compound, space group, system, functional, remark, "minimum eigenvalue of ΔP_ij = P_ij(saddle) − ⟨P_ij(ground state)⟩, averaged over orientations, P being the elastic dipole tensor (positive for expansion) [eV]", intermediate principal value of the saddle-point elastic dipole tensor relative to the orientation-averaged ground state (positive = expansive) [eV], "ΔP_max, largest principal elastic dipole of the transition state after subtracting the orientation-averaged ground-state dipole (positive for dilatation of the crystal) [eV]"
beta-Ga2O3, C2/m, "Fe migration by the interstitial mechanism, path: the lowest for long-range travel along one line, charge +3", HSE06, a rival form or path lies close; the supercell may bias an open shell's anisotropy; not checked against measurements, -4.7, -2.8, 2.7
diamond-cubic Ge, Fd-3m, "F migration by the interstitial mechanism, path: the lowest for long-range travel, charge -1", r2SCAN, this method missed its lab check, -5.2, 4.4, 4.4
CuAu-I ordered In0.5Ga0.5As, "P-4m2, tetragonal", "diffusion of interstitial Li, an ordered alloy, path: the lowest for long-range travel within one plane, charge +1", PBEsol, a rival form or path lies close; not checked against measurements, -0.5, 1.1, 2.0
2H-AlN, -, "vacancy-mediated Y diffusion on the Al sublattice, path: the lowest for long-range travel within one plane, charge -3", PBEsol, a rival form or path lies close; not checked against measurements, -14.5, 0.7, 11.2
B4 ZnO, -, "diffusion of interstitial C, path: the lowest for long-range travel within one plane, charge +2", r2SCAN, a rival form or path lies close; not checked against measurements, -7.4, -0.8, 1.3
CaF2-type CoSi2, -, "diffusion of interstitial O, path: the lowest for long-range travel", RPBE, not checked against measurements, -3.9, -1.6, 5.9
3C-SiC, -, "diffusion of interstitial Ar, path: the lowest for long-range travel, charge 0", r2SCAN, not checked against measurements, -13.0, 2.3, 23.9
face-centered cubic Ir, -, "vacancy-mediated Ti diffusion on the Ir sublattice, path: the lowest for long-range travel", PBEsol, a rival form or path lies close; this method missed its lab check, -2.3, 5.7, 20.3